Computed values

MACE-MPA-0 (machine-learned potential) run on KIn2Ga (F-43m, #216) (remark: doubtful: the cell and its end members may not have kept one structure) finished: formation energy referenced to the Fm-3m phases of KIn3 and KGa3 = -3.597 meV per atom